Computed values

We ran RPBE on a native Pd interstitial in orthorhombic PdSi (space group Pnma, orthorhombic) (remark: not checked against measurements) and found that its E_f,eff (300 °C, stoichiometric composition) is 1.90 eV.
When one Re atom on free-standing graphene with a 21.8° tilt boundary of pentagons and heptagons is calculated with HSE06+rVV10 on r2SCAN+rVV10 geometries (remark: the same calculation in r2SCAN+rVV10 missed its lab check), the ΔE at the most stable site, relative to an adatom on the defect-free sheet is -0.52 eV and the energy of the penetration transition state referenced to the adatom on the pristine sheet is 2.99 eV.
When the aqueous cleavage of the Ga-Sb bond of GaCl2(H2O)-SbH2 (a cluster model of GaSb) by HCl (3 further explicit waters, etchant at 1 mol/L, its parts already together, a path on which the metal first binds the new group) is calculated with ωB97M-V/SMD//B3LYP-D4 (remark: this method missed its lab check; the change with temperature is unreliable; the metal has fewer neighbors than in many solids, so may react far more easily than its film; the metal may hold too few waters; ωB97M-V's barriers on metals are below measured ones), the maximum Gibbs energy rise from the reactants or any minimum to a later transition state at 80 °C is 70.5 kJ mol⁻¹ and the common logarithm of the transition-state theory (TST) rate per bond per second with 1 molar pre-associated etchant at 80 °C is 2.4.
We ran PBE0-D3(BJ)//ωB97X-D3(BJ) on e + ReOBr → Br + ReO+ + 2e (dissociative ionization, gas phase) (remark: not checked against measurements; a ground state's spin is unsure) and found that its E_th (thermochemical, 0 K) is 12.54 eV.
We ran r2SCAN with semicore states on a Zn atom (bonded to 4 O at 1.91 to 2.13 Å) in amorphous mixed oxide of indium, gallium and zinc in the atomic proportions 1:3:6 (defect-free, quenched sample 1) (remark: such values missed their lab check; a learned potential made the glass) and found that its electric quadrupole interaction constant C_Q(⁶⁷Zn) is 30.7 MHz.
We ran r2SCAN+rVV10 on Si(NCO)₄ adsorbed on the α-cristobalite SiO₂ (101) surface (4.9 single silanols nm⁻²) (coverage 0.61 per nm², intact) (remark: this method missed its lab check) and found that its adsorption energy (negative if bound) is -0.88 eV.
When a Be substitutional on W in 2H-WSe₂ is calculated with HSE, the highest stable defect charge state is 0.00 e.
When interstitial hydrogen in amorphous indium gallium zinc oxide (In:Ga:Zn = 2:1:2) (charge +1, as a hydroxyl whose O is bonded to Ga at 1.96 Å, In at 2.26 Å, In at 2.26 Å, with the next O 1.64 Å from H) is calculated with r²SCAN (remark: a learned potential made the glass; this method's wavenumbers just missed their lab check), the O-H stretching frequency in the harmonic approximation is 2962 1/cm, the O-H bond length is 1.004 angstrom and the Bader net charge on hydrogen is 0.63 e.